- H abstraction from H₂O* by Me-amd* yielding OH* and HMe-amd* on the (0001) surface of ruthenium, HMe-amd: N,N'-dimethylacetamidine, Me-amd: N,N'-dimethylacetamidinate: harmonic transition-state theory on r2SCAN+rVV10//rev-vdW-DF2 (remark: the same calculation in rev-vdW-DF2 missed its lab check on barriers) lg(kf/s⁻¹) at 200 °C, site-normalised, unit coverages 9.6, lg(kf/s⁻¹) at 300 °C, site-normalised, unit coverages 9.7, lg(kf/s⁻¹) at 400 °C, site-normalised, unit coverages 9.8, log10 of the reverse rate constant in s⁻¹ at 300 °C, per site at unit coverages 10.4
- BH₂OC(CH₃)(CHC(CH₃)(O))* → BHOC(CH₃)(CHC(CH₃)(O))* + H* on Mo(110): harmonic transition-state theory on RPBE//rev-vdW-DF2 log10 k_fwd (s⁻¹) at 200 °C 13.0, log10 k_fwd (s⁻¹) at 300 °C 13.1, log10 k_fwd (s⁻¹) at 400 °C 13.1, log10 of the reverse rate constant in s⁻¹ at 300 °C, per site at unit coverages 9.0, base-10 logarithm of the reactive sticking coefficient at 300 °C 0.0
- dissociation of BOC(CH₃)(CHC(CH₃)(O))* into acac* and B* on Rh(111), acac: acetylacetonate: harmonic transition-state theory on optB88-vdW//rev-vdW-DF2 (remark: the same calculation in rev-vdW-DF2 missed its lab check on barriers; a much lower path may exist) log10 k_fwd (s⁻¹) at 200 °C -3.4, log10 k_fwd (s⁻¹) at 300 °C -0.5, log10 k_fwd (s⁻¹) at 400 °C 1.5, log10 of the reverse rate constant in s⁻¹ at 300 °C, per site at unit coverages 8.0
- the reaction Mo(CO)6* → Mo(CO)5* + CO* on Si-terminated tetragonal MoSi2(112) precovered with 15.7 Si per nm², 1.65 nm² cell: harmonic transition-state theory on r2SCAN+rVV10//rev-vdW-DF2 (remark: the same calculation in rev-vdW-DF2 missed its lab check on clean surfaces' barriers; the surface itself rearranges; the layer rearranges into a lower form than its reference; the barrier may be far too high, as the path may not begin at the reactant's lowest pose; the search may have missed a lower arrangement of the layer; the layer is metastable; the barrier may be far too high, as the top wasn't joined to the reactant; no saddle, as the path falls straight to the products) log10 k_fwd (s⁻¹) at 200 °C 7.8, log10 k_fwd (s⁻¹) at 300 °C 8.6, log10 k_fwd (s⁻¹) at 400 °C 9.1, log10 of the reverse rate constant in s⁻¹ at 300 °C, per site at unit coverages 5.4
- the reaction cyclo[CH(SiI3)CHCHCHCH]* → cyclo[CH(SiI2)CHCHCHCH]* + I* on Si-terminated TaSi2(10-12): harmonic transition-state theory on r2SCAN+rVV10//rev-vdW-DF2 (remark: the same calculation in rev-vdW-DF2 missed its lab check on barriers) log10 k_fwd (s⁻¹) at 200 °C 1.4, log10 k_fwd (s⁻¹) at 300 °C 3.4, log10 k_fwd (s⁻¹) at 400 °C 4.8, base-10 logarithm of the reactive sticking coefficient at 300 °C -2.6
- CH₂CCHC* + O* → CHCCHC* + OH* on Ir(111): harmonic transition-state theory on RPBE//rev-vdW-DF2 (remark: a much lower path may exist) lg(kf/s⁻¹) at 200 °C, site-normalised, unit coverages -1.3, lg(kf/s⁻¹) at 300 °C, site-normalised, unit coverages 1.3, lg(kf/s⁻¹) at 400 °C, site-normalised, unit coverages 3.1, log10 of the reverse rate constant in s⁻¹ at 300 °C, per site at unit coverages 4.6
- reaction Ti(CH3)Cp2* → TiCp2* + CH3* on Si-terminated C54-TiSi2(111): harmonic transition-state theory on RPBE//rev-vdW-DF2 (remark: no saddle, as the path falls straight to the products) log10 k_fwd (s⁻¹) at 200 °C 8.2, log10 k_fwd (s⁻¹) at 300 °C 8.8, log10 k_fwd (s⁻¹) at 400 °C 9.3, log10 of the reverse rate constant in s⁻¹ at 300 °C, per site at unit coverages 5.7